Simulation summary

- tetragonal Sr<sub>4</sub>Zr<sub>2</sub>SnPbO<sub>12</sub> (P4/m, no. 83): SCAN (remark: doubtful: it includes the strain energy of another functional's geometry) ΔH<sub>mix</sub> relative to Sr<sub>2</sub>ZrSnO<sub>6</sub> (P4/mbm) and Sr<sub>2</sub>ZrPbO<sub>6</sub> (P4/mbm) 1.939 meV atom⁻¹